Formula & Symmetry & Case & Functional & Largest paramagnetic-state d-shell local moment at long times [μB] & Largest instantaneous d-shell magnetic moment [μB] \\
\hline
Ca4FeO5(100) slab & I4/m & 14.7 Å film & PBEsol+DMFT & 3.869 & 3.887 \\